Formula, Symmetry, Case, Theory, Remark, Result
AlTi2N, P6_3/mmc, "aluminum vacancy diffusion, host-atom diffusion", r2SCAN, this method missed its lab check; diffusion in real samples may be far faster, activation energy of diffusion with equilibrium vacancies (against bulk Al) 4.05 eV
"thermal ALD of Ru on Ru(0001) from Ru(acac)3, then O3, then H2", -, "doses: 10 Pa for 2 s then 100 Pa for 10 s then 100 Pa for 10 s, with 5 s purges, acac: acetylacetonate", a mean-field microkinetic model on rev-vdW-DF2 (worse than guessing on published processes), "this model missed its lab check; the model has no sink for the precursor's carbon, so any that stays limits growth; the precursor may go on decomposing, so the real window may end far lower; the film may be impure", lowest temperature of the ALD window (scanned from 50 to 400 °C) 150 °C
"hydroxylated monoclinic ZrO2(-111) with 4.5 μ-OH per nm², after adsorbing 3.0 HF/nm²", -, surface area of 1.33 nm² per cell, r2SCAN+rVV10, "a rebuilt layer, which a real surface needn't reach; from a provisional projection", mean H-O ICOHP (added H bonded to 1 O) -9.04 eV; mean H-O bond order ICOBI (added H bonded to 1 O) 0.71
layered hexagonal (held flat) AlN with Sc on 27.1% of the cation sites, -, "clamped to the wurtzite phase's (0001) plane at +1% biaxial strain, one quasi-random Al35Sc13N48 cell", LDA, not checked against measurements, energy relative to the wurtzite film 160.3 meV per formula unit
gas-phase reaction Cd(OiPr)2 → Cd(OiPr) + OiPr, -, -, CCSD(T)//PBE0-D3(BJ), not checked against measurements, bond dissociation enthalpy at 298 K 300.3 kJ/mol
LaF3 (0001) surface, -, "ligand transfer F* + Hhfac → hfac* + HF, which hands hfac to a top La atom (originally bonded to 9 F), surface area of 1.33 nm² per cell", RPBE//r2SCAN+rVV10, r2SCAN+rVV10 missed its lab check on barriers; includes a rearrangement after desorption; the barrier may be largely the molecule's release from another site; the saddle may be that of another motion, "overall barrier (largest rise from any state to a later one, desorption included) 1.10 eV"
O at the Σ9 symmetric tilt grain boundary with [1-10] tilt axis and (114) habit plane in fcc Rh, -, "lowest-energy interstitial site, one solute atom per 1.23 nm²", r2SCAN, this method missed its lab check, segregation energy from an interstitial site in bulk Rh (negative if bound) -1.24 eV
Al3Ni2, P-3m1, interstitial chlorine atom, RPBE, not checked against measurements; a host atom left its site as it relaxed, "formation energy relative to that of Cl's most stable site (extreme Ni-rich limit, where a native defect costs no energy) 0.08 eV; formation energy relative to that of Cl's most stable site (extreme Al-rich limit, where a native defect costs no energy) 0.98 eV; formation energy relative to that of Cl's most stable site (chemical potentials midway between their two extremes) 0.53 eV"
gaseous SnH2(NH2)2, -, name: diamidodihydridotin, r2SCAN-D4//ωB97X-D3(BJ), not checked against measurements, vertical ionization energy 8.58 eV; adiabatic ionization energy 8.13 eV
N substituting for O in a stack of monoclinic HfO2(010) sandwiched between Mo(110) electrodes with 5.6 extra O atoms/nm², -, "N = 9.4×10¹³ cm⁻², m-HfO2 site coordinated to 3 Hf, 7.3 Å from the electrode's outermost plane at interface 1", r2SCAN, one site in one model, "charge state at the electrode's Fermi level -1 e; number of Bader electrons that the electrode gains from the defect -0.37; Bader charge of the N atom -1.67 e; length of the N atom's shortest bond, to Hf 1.99 Å"
OH-terminated amorphous Al2O3 (7.2 OH nm⁻²), -, "Al atom (bonded to C and 2 Cl, and to O of the surface) of intact adsorbed AlMeCl2, coverage 0.90 × 10¹⁴ cm⁻²", HSE06 ΔSCF on r2SCAN+rVV10 geometries, "not checked against measurements; one small patch, and a learned potential made the glass; the surface is metastable, as it has a lower form", core-level Al 2p3/2 binding-energy shift (relative to Al bonded to C and 2 Cl in gaseous AlMeCl2) -2.03 eV
AlCu3, Pmmn, "aluminum antisite on the copper site, the 4e Cu site, with the a axis shorter than b", r2SCAN + dilute-defect thermodynamics, not checked against measurements, effective formation energy at low temperature (stoichiometric crystal) 0.37 eV
CdCu2 Laves phase, P6_3/mmc, cell and coordinates from the r²SCAN meta-GGA, r2SCAN + Boltzmann transport with a constant mean free path, not checked against measurements, "transverse orbital magnetoresistance Δρ/ρ (averaged over three axes, with field times mean free path at 100 T nm) 4.5 %; transverse orbital magnetoresistance Δρ/ρ (averaged over three axes, with field times mean free path at 1000 T nm) 74 %; longitudinal orbital magnetoresistance Δρ/ρ (averaged over three axes, with field times mean free path at 100 T nm) 2.4 %; longitudinal orbital magnetoresistance Δρ/ρ (averaged over three axes, with field times mean free path at 1000 T nm) 34 %"
polar orthorhombic Hf0.5Zr0.5O2 (space group Pca2_1) with 6.25% of the cations replaced by La and 6.25% by Ta, -, "(001) epitaxial film, 0% biaxial strain, alloy modeled by one Hf14Zr14La2Ta2O64 SQS", r2SCAN+rVV10, -, mean Bader charge of La 2.15 e; mean Bader charge of Hf 2.73 e; mean Bader charge of Zr 2.69 e; mean Bader charge of Ta 3.03 e; mean Bader charge of O -1.35 e
"ZrCp(NMe2)3 adsorbed on hydroxylated anatase TiO2(001), with 4.7 terminal OH per nm²", -, "coverage 0.78 per nm², intact", ωB97M-V//r2SCAN+rVV10, "not checked against measurements; the real surface's reconstruction is left out; at best metastable, as a reacted form is lower in r2SCAN+rVV10", adsorption energy (negative if bound) -1.22 eV
reaction of HF2⁻ with the SiGe oxide model cluster Ge(OH)3-OSi(OH)3 in water that breaks the Ge–O bond, -, "plus 3 explicit H2O, etchant conc. 1 M, proceeding associatively", r2SCAN-D4/SMD//B3LYP-D4, this method missed its lab check, "Gibbs energy barrier at 25 °C (largest rise from the reactants or any minimum reached first, even off the path) 28.0 kJ/mol; log10 of the Eyring rate per bond in s⁻¹ (25 °C, 1 mol/L of etchant) 7.9"
"elementary step *RhCl(PF3)2 + *SiCl3 → *Rh(PF3)2 + *SiCl4 on the Si-terminated RhSi(011) surface (MnP structure, b < a < c)", -, -, harmonic transition-state theory on rev-vdW-DF2, this method missed its lab check on barriers; further bonds break past the saddle, "log10 of the forward rate constant in s⁻¹ (200 °C, per site at unit coverages) 0.2; log10 of the forward rate constant in s⁻¹ (300 °C, per site at unit coverages) 2.4; log10 of the forward rate constant in s⁻¹ (400 °C, per site at unit coverages) 4.0; log10 of the backward rate constant in s⁻¹ (300 °C, per site at unit coverages) 9.5"
an isolated pair of neutral Li and Sr atoms, -, "lowest electronic state found, spin-unrestricted", scalar-relativistic r2SCAN, -, net number of unpaired spins (0.1 Å apart) 3; net number of unpaired spins (0.125 Å apart) 3; net number of unpaired spins (0.15 Å apart) 3; net number of unpaired spins (0.2 Å apart) 3; net number of unpaired spins (0.25 Å apart) 3; net number of unpaired spins (0.3 Å apart) 3
zinc-blende AlP, -, "yttrium at the aluminum position, defect conc. 1E20/cm³, charge 0", HSE06 (partly with r2SCAN force constants) + T-matrix and Boltzmann transport, "the same calculation in r2SCAN missed its lab check; from a small supercell, whose images affect the defect strongly", lattice thermal conductivity at 300 K (free paths limited by boundaries to 20 nm) 11.0 W/(m K); lattice thermal conductivity at 300 K (free paths limited by boundaries to 100 nm) 21.1 W/(m K); lattice thermal conductivity at 300 K (free paths limited by boundaries to 1000 nm) 31.4 W/(m K)
otherwise H-passivated Si(001)-(2×1) surface, -, "band of the antisymmetric Si-H stretch of SiH2 bonded to Ge and Si (one mode per cell) at the reacting site after the step Si2H6(g) → Si2H5* + H* (at the two atoms of one dimer (bare Si and bare Ge)), in-plane cell area of 2.4 nm²", PBEsol, the product may have lower forms, harmonic wavenumber 2132 cm-1
decomposition of SiH3SiH* into SiH3* + SiH* on the Si-terminated (021) facet of TiSi2 in the C49 structure (cell axes a < c < b), -, -, harmonic transition-state theory on r2SCAN+rVV10//rev-vdW-DF2, the same calculation in rev-vdW-DF2 missed its lab check on barriers, "log10 of the forward rate constant in s⁻¹ (200 °C) 8.2; log10 of the forward rate constant in s⁻¹ (300 °C) 9.1; log10 of the forward rate constant in s⁻¹ (400 °C) 9.8; log10 of the backward rate constant in s⁻¹ (300 °C, per site at unit coverages) 2.2"
addition channel of the gas-phase MoOF4 + SiH4 reaction leading to Mo(SiH3)(OH)F4, -, -, transition-state theory with Eckart tunneling on r2SCAN-D4//ωB97X-D3(BJ), not checked against measurements; may be far slower at low pressure, "log10 of the rate constant in cm³ molecule⁻¹ s⁻¹ (100 °C, high-pressure limit) -41.8; log10 of the rate constant in cm³ molecule⁻¹ s⁻¹ (200 °C, high-pressure limit) -35.8; log10 of the rate constant in cm³ molecule⁻¹ s⁻¹ (300 °C, high-pressure limit) -31.7; log10 of the rate constant in cm³ molecule⁻¹ s⁻¹ (400 °C, high-pressure limit) -28.8"
chlorinated (-111) facet of m-HfO2 carrying 9.2 Cl per square nanometre, -, "reaction Hf(dmae)2* + 2 Cl* → Hf vacancy + HfCl2(dmae)2(g) (dmae = 2-dimethylaminoethoxide) at a top Hf atom (originally bonded to 4 O and 3 Cl), surface area of 1.31 nm² per cell", r2SCAN+rVV10, not checked against measurements; includes the strain of a crowded layer; may include a rearrangement of the surface, desorption energy of the etch product 2.14 eV
gaseous Bi(vinyl)2, -, name: divinylbismuth, ωB97M-V//ωB97X-D3(BJ), not checked against measurements, vertical ionization energy 7.01 eV; adiabatic ionization energy 6.99 eV; vertical electron affinity 1.12 eV; adiabatic electron affinity 1.24 eV; anion vertical detachment energy 1.24 eV
Cu2CaSi2, I4/mmm, -, RPBE, not checked against measurements, ballistic conductance per area (across the (001) plane) 0.671 ×10¹⁵ S/m²; ballistic conductance per area (across the (100) plane) 0.540 ×10¹⁵ S/m²; ballistic conductance per area (across the (110) plane) 0.537 ×10¹⁵ S/m²; ballistic conductance per area (across the (101) plane) 0.571 ×10¹⁵ S/m²; ballistic conductance per area (across the (111) plane) 0.551 ×10¹⁵ S/m²; ballistic conductance per area (mean over all planes) 0.593 ×10¹⁵ S/m²
amorphous indium gallium zinc oxide with an atomic ratio of In:Ga:Zn = 2:1:2, -, "O atom (neighbours Ga at 1.85 Å (which has 4 O), Ga at 1.92 Å (5 O), Zn at 1.99 Å (4 O)), quenched sample no. 3, free of defects, convolved with a 1 eV broadening function, energies calibrated on the observed peak of ZnO", r2SCAN with half a core hole, not checked against measurements; a learned potential made the glass, peak cross-section of the O K-edge absorption (1st of 4 peaks) 1.02 Mb; peak cross-section of the O K-edge absorption (2nd of 4 peaks) 0.99 Mb; peak cross-section of the O K-edge absorption (3rd of 4 peaks) 0.89 Mb; peak cross-section of the O K-edge absorption (4th of 4 peaks) 0.46 Mb
bare W(110), -, "reaction Mo(C6H6)2 → C12H11Mo* + H* (by C-H scission) at a full inhibitor layer of aniline (bound by aniline → C6H6N* + ½ H2; 2.0 per nm²), 1.48 nm² cell", rev-vdW-DF2//r2SCAN+rVV10, not checked against measurements; a spectator ligand has slipped on or left its metal; a structure isn't fully relaxed; other bonds change too, reaction energy (from the separated reactants to the adsorbed products) 0.29 eV
low-density amorphous InGaZnO4 (5.53 g/cm³), -, "Ga atom (bonded to 4 O; 3.76 Å from the defect) at an O vacancy holding one H (charge -1; as H on metal; the missing O was bonded to 1 Ga and 2 Zn; nearest metals Ga at 1.8 Å, Zn at 2.1 Å, Zn at 2.6 Å, In at 2.9 Å and Ga at 3.1 Å)", HSE06 on r2SCAN geometries, "such values missed their lab check; a learned potential made the glass; the structure isn't a minimum in HSE06; it may ionize in a larger cell; metals trap two of the electrons, and in HSE06 such forms are almost never as stable as charge +1; includes a lasting rearrangement of the glass", quadrupole coupling C_Q of ⁷¹Ga -13.6 MHz
zinc-blende GaAs, F-43m, "interstitial arsenic, charge 0, spin 1/2, about Cs symmetry, nucleus: Ga with 5 As at 2.44 to 2.72 Å, 2.72 Å from the atom with the most spin, mean of 2 alike", HSE06, -, net spin on the atom (in its Voronoi cell) 0.012 electrons; net s spin on the atom (in its PAW sphere) -0.006 electrons; net p spin on the atom (in its PAW sphere) -0.016 electrons; net d spin on the atom (in its PAW sphere) 0.022 electrons
Si dangling bond (backed by two Si and one O) with added Cl near the interface of La-doped HfO2/SiO2 on Si(001), -, "0.4 Å above the lower Si(001)/SiO2 interface, in the Si, interface 4", r2SCAN, one site in one model; shallow levels aren't counted; a lower structure may be missing, stable charge across the gap of Si 0.00 e
"dissociative electron ionisation of isolated W(OH) (products: W, OH⁺, 2 e⁻)", -, -, r2SCAN-D4//ωB97X-D3(BJ), "not checked against measurements; includes a large, rough spin-orbit shift; a ground state's spin is unsure", thermochemical threshold energy at 0 K 17.02 eV
quartz (SiO2), P3_221, "interstitial gold atom, charge 0, spin 1/2, about C1 symmetry, nucleus: O with 2 Si at 1.63 to 1.64 Å and 1 Au at 2.33 Å, 2.33 Å from the atom with the most spin", HSE06, this charge is never the stable one, isotropic ¹⁷O hyperfine coupling a -39.2 MHz; axial ¹⁷O hyperfine coupling b (A∥ = a + 2b) -5.83 MHz; quadrupole coupling eQVzz/h of ¹⁷O -5.31 MHz; field-gradient asymmetry η 0.64; net spin on the atom (in its Voronoi cell) 0.040 electrons; net s spin on the atom (in its PAW sphere) 0.004 electrons